Computed values

Co2Te3 (P6_3/mcm, hexagonal)
functional: r2SCAN+rVV10
net magnetization: 0.10 Bohr magnetons per atom

Mn2YSi2 (I4/mmm, tetragonal)
functional: r2SCAN meta-GGA
calculated density: 5.36 g/cc
E_coh: 4.61 eV/atom
D(EF): 0.377 per eV per atom
experimental value: density 5.18 g/cm³ (ThCr2Si2 type, powder, 293 K, from lattice constants, neutron diffraction)

phase II disodium sulfate
functional: HSE06 hybrid DFT
computed Eg^dir: 7.22 eV

ZnHfP (C2/c, monoclinic)
functional: r2SCAN+rVV10
calculated density: 9.13 g/cc
signed distance to the hull of all other phases (positive above): 90 meV/atom
E_coh: 4.85 eV/atom
D(EF): 0.33 per eV per atom

Y2Si (Pmma)
functional: r2SCAN meta-GGA
remark: the magnetic order is undecided
maximum on-site magnetic moment: 0.25 Bohr magnetons
magnetisation μ0M: 0.02 T
modulus of the electron spin polarization P(EF): 12 %
lowest energy among non-FM spin configurations, referenced to FM: 0.0 meV per magnetic atom

RuScFeO5 (Cmc2_1, orthorhombic)
functional: r2SCAN+U
ΔEf: -2.12 eV/atom

NiRb2As2 (Cmcm, orthorhombic)
functional: r2SCAN meta-GGA
atomic volume: 29.1 Å^3/atom

lanthanum nickel manganese oxide (P-1, triclinic)
functional: the RPA on the spins' coupling (on r2SCAN+U's orbitals)
E_AFM − EFM (RPA): -61 meV per magnetic atom

Y2LiO2N (R3m, rhombohedral)
functional: HSE06 hybrid DFT
computed Eg^dir: 4.03 eV
computed Eg^SOC: 3.58 eV

BiIr2O7 (Imm2)
functional: r2SCAN+rVV10
calculated density: 9.02 g/cc
signed distance to the hull of all other phases (positive above): 129 meV/atom
E_coh: 4.60 eV/atom
D(EF): 0.41 per eV per atom

Ce2Fe6Be11 (R-3m), compare: mixture
functional: DFT (PBEsol)
volume calculated with the PBEsol functional: 10.53 Å^3/atom
PBEsol formation energy: -0.090 eV/atom
largest atomic magnetic moment calculated with the PBEsol functional: 1.01 Bohr magnetons

SnLa2O5 (C2/c, monoclinic)
functional: r2SCAN+rVV10
calculated density: 7.12 g/cc
signed distance to the hull of all other phases (positive above): 37 meV/atom
E_coh: 6.39 eV/atom

MnTiSc3P5 (R-3m, rhombohedral)
functional: r2SCAN+rVV10
remark: the magnetic order is undecided
net magnetization: 0.34 Bohr magnetons per atom

MgAg2SiTe4 (I-4, tetragonal), (121) surface plane
functional: r2SCAN+rVV10
remark: may be polar
surface energy γ: 0.47 J/m²

FeBeSi (P4/nmm)
functional: r2SCAN meta-GGA
calculated density: 4.52 g/cc
signed distance to the hull of all other phases (positive above): 211 meV/atom
E_coh: 4.44 eV/atom
D(EF): 0.26 per eV per atom
experimental value: FeBeSi (Γ): density 5.13 g/cm³

BaCoPd4 (P-6m2)
functional: DFT (PBEsol)
calculated density: 9.48 g/cc
signed distance to the hull of all other phases (positive above): 162 meV/atom
D(EF): 1.14 per eV per atom